DFT results

- 3C-SiC (F-43m) containing 3.0×10²¹ cm⁻³ of substitutional Pb_Si (6.25% of the Si sublattice), periodic array of neutral dopants, at the undoped r2SCAN lattice, no spin-orbit coupling: HSE06 on r2SCAN geometries (remark: not checked against measurements) v_doped/v_undoped (conduction band velocity, supercell folding corrected, at the filling level for one electron per dopant) 0.97, conduction-band spectral weight after unfolding, at the energy one electron per impurity atom would reach 95 %, lead admixture in the conduction band at the level reached if each dopant gave one electron 6.4 %, host CB weight on the substitution site before doping (at E_F for one electron per dopant) 4.7 %